Calculated properties

compound; space group; method; lowest optical phonon frequency at Γ (imaginary shown as negative) [cm⁻¹]; κl,avg (300 K) [W/(m K)]; phonon thermal conductivity κph in the plane normal to c at 300 K [W/(m K)]; phonon thermal conductivity along the c-axis at 300 K [W/(m K)]; direction-averaged lattice contribution to the thermal conductivity at 300 K with every element isotopically pure [W/(m K)]
MgInAlTe4; I-4; r²SCAN; 54.13; 4.063; 3.504; 5.180; 4.142